Calculated properties

PBEsol predicts that v_Ni-mediated Nb_Ni diffusion in MnP-type NiSi (No. 62) (path: the lowest for long-range travel along one line) (remark: not checked against measurements) has a migration energy ΔEm of 1.97 eV.
PBEsol on r²SCAN geometries predicts that rhodium diffusion via vacancies in tetragonal CuAl2 (No. 140) (on the Al sublattice, in a pair with one Al vacancy) (remark: not checked against measurements; a lower resting form in this method isn't counted; activation energies built on it missed their lab check) has a barrier to long-range 3D migration of 0.93 eV and a highest saddle-point energy for solute jumps, relative to the most stable solute–vacancy pair of 0.93 eV.
RPBE gives v_Si-mediated B_Si diffusion in fluorite-type CoSi2 (No. 225) (path: the lowest for long-range travel) (remark: not checked against measurements) a migration energy ΔEm of 1.21 eV.
PBEsol gives the Ni vacancy on Ni/Si-terminated δ-Ni2Si(101) (ideal cut, lowest-energy termination) (remark: the same calculation in r2SCAN missed its lab check on pure metals' adatoms) a diffusion barrier Em along [010] of 0.73 eV, an E_f + Em, diffusion ∥ [010], stoichiometric, 300 °C of 1.11 eV, a diffusion barrier Em perpendicular to [010] of 1.75 eV and a ΔEf + ΔEm for diffusive transport perpendicular to [010], stoichiometric crystal at 300 °C of 2.13 eV.